First-principles data

Q: What does HSE06 on r2SCAN+rVV10 geometries give for vacancy-compensated In-doped ZrO₂ in the antipolar Pbca structure, 6.25% In on cation sites, 1.56% V_O on O sites (ε_xx = ε_yy = -2% referred to the polar phase's (001) plane, this phase's own lowest-energy orientation, one SQS realization, Zr₃₀In₂O₆₃) (remark: not checked against measurements)?
A: The ΔE_HOMO relative to the polar Pca2_1 film, aligned at the anions is -0.15 eV and the conduction band minimum relative to that of the polar Pca21 film (aligned at the anions) is -0.14 eV.

Task: estimate the DFT (LDA) result for vacancy-compensated Gd-doped HfO₂ in the antipolar Pbca structure, 6.25% Gd on cation sites, 1.56% V_O on O sites (ε_xx = ε_yy = -1% referred to the polar phase's (111) plane, this phase's own lowest-energy orientation, one SQS realization, Hf₃₀Gd₂O₆₃) (remark: not checked against measurements).
Answer: smallest of the three pseudocubic lattice parameters 4.978 Å, b_pc (a_pc ≤ b_pc ≤ c_pc) 5.011 Å and maximum pseudocubic lattice parameter 5.163 Å

Q: What does HISS give for an As vacancy with extra N near the Ga-terminated GaAs(001)/Al₂O₃ interface (1.7 Å deep in GaAs, from interface 1 at its cation-terminated top (001) face bordering Al₂O₃) (remark: one site in one model; the same calculation in HSE06 missed its lab check)?
A: The 0/-1 trap level above the GaAs valence band edge is 1.49 eV.

Q: What does rev-vdW-DF2 give for an ordered monolayer of the alkene C6H12 (Si-H* + R-CH=CH2 → Si-CH2CH2R*, R = butyl) on H/Si(110) (1 ML, on-top sites) (Γ = 3.19 molecules nm⁻², 2/cell) (remark: this kind of calculation missed its lab check)?
A: The film thickness from the topmost atom of the uncoated substrate to the topmost atom of the monolayer, ignoring hydrogen is 5.6 Å.

Q: What does optB88-vdW//rev-vdW-DF2 give for the CHOH adsorbate on the Al/Ru-terminated RuAl(110) facet (remark: the same calculation in rev-vdW-DF2 missed its lab check)?
A: The E_form (ref. CH₄(g), H₂O(g), H₂(g)) is 0.98 eV.

Q: What does DFT-PBEsol give for rutile-phase TiO₂ containing 1 Lu and 1 Ta in place of Ti atoms per 16 formula units (energetically most favorable arrangement found, stress-free monoclinic cell (Cm), referred to ideal rutile axes with a ≤ b) (remark: not checked against measurements; the rutile cell can't hold a distortion that may lower it)?
A: The lattice constant a is 4.626 Å, the unit-cell edge length b is 4.626 Å, the lattice constant c is 2.979 Å, the cell volume per formula unit is 31.87 Å³ and the largest cell-angle deviation Δθ_max from 90° is 0.3 degrees.

Q: What does LAK with a full core hole on r2SCAN geometries give for an O atom (neighbours Ga at 1.85 Å (which has 4 O), Ga at 1.99 Å (5 O), In at 2.23 Å (6 O), In at 2.47 Å (5 O); 3.33 Å from the defect) at an O vacancy (charge +2; the missing O was bonded to 2 Ga and 1 Zn; nearest metals Zn at 2.3 Å, Ga at 2.5 Å, Ga at 2.7 Å, In at 3.3 Å and Ga at 3.8 Å) in low-density a-InGaZnO₄ model with ρ = 5.24 g·cm⁻³ (1 eV broadening, energies calibrated against the measured ZnO peak) (remark: such values missed their lab check; a learned potential made the glass; includes a lasting rearrangement of the glass)?
A: The onset energy of the oxygen K-edge NEXAFS spectrum at the 0.25 Mb level is 531.99 eV, the O K-edge XAS centroid (528–548 eV) is 538.70 eV, the energy of the 1st of 5 peaks in the oxygen K-edge X-ray absorption spectrum is 533.7 eV, the O K-edge XAS peak position (peak 2 of 5) is 534.9 eV, the E_peak (O K-edge absorption, peak 3 of 5) is 537.2 eV and the O K-edge XANES peak energy (peak 4 of 5) is 539.6 eV.

Task: estimate the DFT-PBEsol result for the band of the antisymmetric deformation of CH3 bonded to N (the lower in wavenumber of 2 such; 2 modes per cell) at the reacting site before the step SiMe3* → SiMe2* + Me* (earlier: SiMe3(NMe2) dissociates at its bond to NMe2) on bare Ir(111) (1.0 nm² cell) (remark: such values missed their lab check in r2SCAN+rVV10).
Answer: intensity-weighted average harmonic wavenumber 1315 cm-1

Q: What does r2SCAN on HSE06 geometries give for substitutional Ni on the Si site in zinc-blende Si₀.₅Ge₀.₅ (an ordered alloy, charge -2, spin 1, about C3v symmetry, nucleus: Si with 4 Ge at 2.40 Å, 7.84 Å from the atom with the most spin, mean of 6 alike)?
A: The integrated spin magnetization in the atom's Voronoi volume is 0.012 electrons.

Q: What does DFT-PBEsol give for the band of the bend of OH bonded to Si (mixed with the Si-O stretch of OH bonded to Si; motion of the slab's own bonds; the 3rd highest in wavenumber of 3 such; 2 modes per cell) at the reacting site before the step O-H* + SiMe3(OMe) → O-SiMe2(OMe)* + CH4 on OH-terminated amorphous SiO₂ (4.1 OH nm⁻²) (1.5 nm² surface cell) (remark: not checked against measurements; one small patch, and a learned potential made the glass)?
A: The infrared band strength per cell for out-of-plane polarisation is 86 km/mol.

Task: estimate the hybrid DFT (HSE06) result for substitutional Ir on the Al site in tetragonal ordered In₀.₅Al₀.₅P (No. 115) (remark: a lower state may be missing).
Answer: zero-phonon transition energy for hole capture by the q = -1 defect 1.26 eV, Franck–Condon relaxation energy on hole trapping by the -1 charge state 0.19 eV, mean phonon energy of the q → q + 1 hole-capture transition with q = -1 36 meV, lower bound on the Huang–Rhys factor S for hole capture in charge state -1 5.4, classical energy barrier for hole capture by multiphonon emission at charge -1 1.46 eV and luminescence band maximum for radiative capture of a hole by the defect with charge -1 1.06 eV

Q: What does RPBE on r2SCAN geometries give for substitutional Au on the C site in hexagonal tungsten carbide (WC) (No. 187) (remark: not checked against measurements)?
A: The solution energy of Au relative to bulk Au and diamond is 9.61 eV.

Task: estimate the hybrid DFT (HSE06) result for substitutional Ni on the Si site in 3C-silicon carbide (No. 216) (polytype 3C, defect charge 0, total spin 1, point group close to Cs).
Answer: total spin population on the C atoms 0.55 electrons, total spin population on the Ni atoms 1.33 electrons and total spin population on the Si atoms 0.12 electrons

Q: What does HSE06 on r2SCAN geometries give for a Ga atom (bonded to 4 O; 3.76 Å from the defect) at an O vacancy holding two H (charge +2; as one H on metal and a hydroxyl; the missing O was bonded to 3 Ga; nearest metals Ga at 1.9 Å, Ga at 1.9 Å, Ga at 3.1 Å, Ga at 3.8 Å and Ga at 3.9 Å) in a-In-Ga-O (cation ratio In:Ga = 1:5) (remark: such values missed their lab check; a learned potential made the glass; the sign means little, as η is near 1)?
A: The ⁷¹Ga C_Q is -18.9 MHz.

Task: estimate the r2SCAN+rVV10//rev-vdW-DF2 result for the reaction Rh(acac)(cod)* → Rh(cod)* + acac* on Rh(111) precovered with 7.6 O per nm² (1.57 nm² cell, acac: acetylacetonate, cod: 1,5-cyclooctadiene) (remark: the same calculation in rev-vdW-DF2 missed its lab check on clean surfaces' barriers; the layer has a lower arrangement that the search missed; the layer rearranges into a higher form than its reference, and a lower one may exist; the search may have missed a lower arrangement of the layer; the slab's lower magnetic state isn't used).
Answer: TS energy vs. gas-phase reactant -1.25 eV

Q: What does r2SCAN-D4/SMD//B3LYP-D4 give for the reaction in water of the H₂F₃⁻ anion with the silicon nitride model compound Si(NH₂)F₂-N(SiH₃)₂ to break the Si–N bond (with 3 extra explicit water molecules and 1 M etchant, via an associative route) (remark: this method missed its lab check; in ωB97M-V/SMD it lies below a neighboring minimum, so is no barrier from that side)?
A: The Gibbs free energy of TS2 (2 H transfers) relative to the separated reactants at 25 °C is -17.4 kJ mol⁻¹.